{"formula": "carbon diffusion in bulk face-centered cubic rhodium", "xc": "DFT (PBEsol)", "remark": "the same calculation in r2SCAN missed its lab check", "relative stability of substitutional C (energy above the lowest-energy C state there) [eV]": 1.56, "excess energy of C on an interstitial site over the most favorable C configuration there [eV]": 0.00}